Computed values

1. Hf2TiS6 [P-3m1], +2% biaxial strain in the (0001) plane: rVV10 strain energy E_s 8.325 meV/atom, mean in-plane normal stress in the tension-positive convention 2.973 GPa
2. 2H-YCuO₂ [P6₃/mmc]: HSE06+BSE ground-state direct-exciton binding energy 0.842 eV, refractive index at λ = 589 nm from the Bethe–Salpeter equation 2.415
3. ordered AlAs₀.₅Sb₀.₅ [P4̄m2]: SCAN m_h* (harmonic average over directions) 0.213 m0, G_H 37.64 GPa, polycrystalline Young's modulus (Hill) 94.56 GPa, elastic stiffness c11 121.7 GPa, elastic stiffness c12 24.38 GPa
4. iron pyrite (ferrous disulfide), under 10 GPa: mTASK theoretical E_g^dir 1.204 eV